First-principles data

| Formula | Space group | Case | Functional | Remark | Result |
|---|---|---|---|---|---|
| Mg<sub>2</sub>ZrPt<sub>3</sub> | No. 123 | neutral Zr-on-Pt antisite (Zr<sub>Pt</sub>) (next to 8 Mg and 4 Pt), calculated in a cell of 24 atoms | DFT-PBEsol | - | density of states within about 0.4 eV of the Fermi level 0.606 states/eV per atom |
| MgSnIn<sub>4</sub>Se<sub>8</sub> | No. 160 | neutral Mg-on-In antisite (Mg<sub>In</sub>) (4-fold site), 28-atom supercell, referenced to the pure elements | DFT-HSE06 | doubtful: it includes the strain energy of another functional's geometry | formation energy -1.6 eV |
| AuCu<sub>2</sub>In<sub>4</sub> | - | (100) film, film thickness ~11 Å, plane indexed on the ordered lattice, Ag replacing the outermost In atoms | DFT-HSE06 | - | work function 4.0 eV |
| CaBi | - | (10-10) film, thickness ≈ 13 Å | WC | doubtful | density of states within about 0.2 eV of the Fermi level 0.333 states/eV per atom |
| Fe<sub>3</sub>PtPd<sub>2</sub> | No. 47 | (110) facet, 8.7 Å thick film | EAM (force field) | - | surface energy 1.8 J/m2 |
| SrRuIrSi<sub>2</sub> | No. 119 | (100) facet, 6.2 Å thick film | DFT-r2SCAN | - | surface energy 1.9 J/m2 |
| Ga7As2Sb5 | Cm | Ge substituting for Sb (site 5 of 5), 1 in 15 | DFT-r2SCAN | - | lattice constant a 7.334 Å; lattice constant b 4.232 Å; lattice constant c 24.28 Å; mean distance from the doped site to its 4 nearest neighbours 2.444 Å; change in volume per atom -1.223 % |
| RbInW<sub>2</sub>O<sub>8</sub> | No. 164 | P atom occupying an O lattice site (P<sub>O</sub>) (1-fold site), 4.17% P doping | DFT-PBEsol | - | net spin moment of the cell 1 μB; largest spin moment on one atom 0.402 μB |
| BaFeO<sub>3</sub> | No. 221 | Co atom occupying a Fe lattice site (Co<sub>Fe</sub>), 12.5% Co doping | DFT-r2SCAN | doubtful | spin polarisation near the Fermi level -21.95 % |
| Nb<sub>4</sub>CrN<sub>5</sub> | No. 87 | (001) facet, 4.3 Å thick film | HSE12s | - | largest spin moment on one atom 3.308 μB |
| SnPbGe<sub>10</sub>S<sub>2</sub>Se<sub>10</sub> | No. 8 | - | PET-OMAD-S (machine-learned potential) | - | shear modulus (Hill average) 24.99 GPa; Young's modulus (Hill average) 63.43 GPa; highest zone-centre vibration of the computed cell 228.3 cm⁻¹; energy of mixing from SnGe5SSe5 and PbGe5SSe5 in the Pm structure 0.432 meV/atom; Poisson's ratio (Hill average) 0.269; longitudinal speed of sound in a polycrystal 3.679 km/s |
| NiPS | No. 29 | (010) facet, 11.0 Å thick film | MACE-MPA-0 (machine-learned potential) | - | surface energy 0.3 J/m2 |
| Ru<sub>5</sub>Ir<sub>4</sub> | No. 139 | (100) facet, 4.0 Å thick film | DFT (LDA) | doubtful: it includes the strain energy of another functional's geometry | surface energy 3.8 J/m2 |
| CuAlTe<sub>2</sub> | No. 122 | Fe atom occupying a Cu lattice site (Fe<sub>Cu</sub>), 1 out of 8 | DFT-r2SCAN | - | net spin moment of the cell 3 μB; largest spin moment on one atom 2.803 μB |
| BaRh<sub>2</sub>In | No. 166 | (11-20) facet, 6.9 Å thick film | DFT-r2SCAN | - | work function 3.3 eV |
| In<sub>2</sub>NAs | No. 26 | (110) facet, 13.5 Å thick film | DFT-r2SCAN | - | ionization potential 5.1 eV |
| Ti<sub>3</sub>AsSe<sub>3</sub> | No. 176 | (10-10) facet, 8.5 Å thick film | HSEsol | - | calculated band gap 0.0 eV |
| Sr3RhN3 | P63/m | - | PBEsol+SOC | - | density of states within about 0.4 eV of the Fermi level 0.621 states/eV per atom |
| Rh<sub>5</sub>Sn | No. 65 | - | DFT-PBEsol | without LO-TO splitting | highest zone-center phonon 232 cm-1 |
| Co2NiAl | I-4m2 | (100) surface, 7.3 Å film | MACE-MPA-0 (machine-learned potential) | - | surface energy 2.2 J/m2 |
| Sr<sub>4</sub>PbS<sub>5</sub> | No. 87 | (110) facet, 13.3 Å thick film | BLYP | - | calculated smallest direct gap 2.504 eV |
| WVO4 | Pmn21 | (100) surface, 5.6 Å film | DFT-r2SCAN | - | magnetic moment 0.3 μB/atom |
| HfRhCuAl | F-43m | - | DFT-PBEsol | - | density of states within about 0.4 eV of the Fermi level 0.567 states/eV per atom |
| NbV4Mn5 | P4/mmm | (101) surface, 11.3 Å film | DFT-PBEsol | - | density of states within about 0.2 eV of the Fermi level 0.815 states/eV per atom |
| RhNi<sub>3</sub> | No. 221 | - | DFT-r2SCAN | - | density of states within about 0.2 eV of the Fermi level 1.224 states/eV per atom; mean Fermi velocity 3.011 10⁵ m/s; spin polarisation near the Fermi level -68.31 %; largest spin moment on one atom 0.874 μB |
| TaSn2 | P3112 | - | r2SCAN+D3(BJ)-ATM | - | density of states within about 0.4 eV of the Fermi level 0.400 states/eV per atom |
| Cs4BeP2 | R-3m | - | DFT-PBEsol | - | formation energy -0.4 eV/atom |
| HfAu<sub>2</sub>Al | No. 194 | (10-10) facet, 3.8 Å thick film | r2SCAN+SOC | - | density of states within about 0.2 eV of the Fermi level 1.046 states/eV per atom |
| BaNiO3(11-20) surface | P63mc | 8.4 Å film | DFT-r2SCAN | - | electron affinity 4.2 eV |
| MnFe<sub>2</sub>Ni<sub>3</sub> | No. 12 | (100) facet, 14.9 Å thick film | MEAM (force field) | - | surface energy 2.1 J/m2 |
| Zr<sub>6</sub>ZnSb<sub>2</sub> | No. 189 | - | DFT-PBEsol | - | density of states within about 0.4 eV of the Fermi level 0.755 states/eV per atom |
| Sc<sub>2</sub>PBi | No. 194 | (11-20) facet, 7.6 Å thick film | DFT-HSE06 | - | density of states within about 0.2 eV of the Fermi level 0.089 states/eV per atom |